Calculated properties

r2SCAN gives CuSn2 [Pnma] a worst-axis resistivity scaling figure of merit ρ0 × λ of 14.0 ×10⁻¹⁶ Ω m². r2SCAN gives PdPt9Ga2 [P4/mmm] a worst-axis resistivity scaling figure of merit ρ0 × λ of 12.6 ×10⁻¹⁶ Ω m². r2SCAN gives Fe2RhPt8 [C2/m] a worst-axis resistivity scaling figure of merit ρ0 × λ of 17.7 ×10⁻¹⁶ Ω m² and a degree of spin polarization of the current of 25 %. r2SCAN predicts that Sc2ZnIn5 [Amm2] has a worst-axis resistivity scaling figure of merit ρ0 × λ of 18.3 ×10⁻¹⁶ Ω m². r2SCAN predicts that Ti8Ta [I4/mmm] has a worst-axis resistivity scaling figure of merit ρ0 × λ of 7.38 ×10⁻¹⁶ Ω m². r2SCAN gives Pr3Pd6Sb5 [Pmmn] a worst-axis resistivity scaling figure of merit ρ0 × λ of 36.9 ×10⁻¹⁶ Ω m². r2SCAN predicts that Mg2Pd2Al [C2/c] has a worst-axis resistivity scaling figure of merit ρ0 × λ of 26.4 ×10⁻¹⁶ Ω m². r2SCAN predicts that CaMg9Rh2 [I41/amd] has a worst-axis resistivity scaling figure of merit ρ0 × λ of 24.6 ×10⁻¹⁶ Ω m². r2SCAN predicts that SrLa2Ge6 [P6/mmm] has a worst-axis resistivity scaling figure of merit ρ0 × λ of 18.0 ×10⁻¹⁶ Ω m². r2SCAN predicts that Zr2AsN [P63/mmc] has a worst-axis resistivity scaling figure of merit ρ0 × λ of 42.7 ×10⁻¹⁶ Ω m². r2SCAN predicts that Ba3Mg2In9 [Immm] has a worst-axis resistivity scaling figure of merit ρ0 × λ of 33.9 ×10⁻¹⁶ Ω m². r2SCAN gives CaFe2PN [Cmcm] a worst-axis resistivity scaling figure of merit ρ0 × λ of 294 ×10⁻¹⁶ Ω m². r2SCAN gives Ti2NiGe2 [C2/m] a worst-axis resistivity scaling figure of merit ρ0 × λ of 27.2 ×10⁻¹⁶ Ω m² and a degree of spin polarization of the current of 9 %. r2SCAN+rVV10 predicts that Sc6Sn2BiTe3 [C2/m] has a worst-axis resistivity scaling figure of merit ρ0 × λ of 37.2 ×10⁻¹⁶ Ω m². r2SCAN+rVV10 gives TaNi2Sb2 [Pnma] a worst-axis resistivity scaling figure of merit ρ0 × λ of 191 ×10⁻¹⁶ Ω m². r2SCAN predicts that Pd5Au2In [I4/mmm] has a worst-axis resistivity scaling figure of merit ρ0 × λ of 25.3 ×10⁻¹⁶ Ω m².